First-principles data

NiAl (nickel monoaluminide) (Pm3̄m), shear plane (110), shear direction [001], isotropic tension held at 2 GPa, remaining stresses relaxed, with the hydrostatically expanded crystal as the stress and strain reference by r2SCAN => d(Ni–Al) of the most stretched bond at shear strain γ = 17.5% 2.755 Å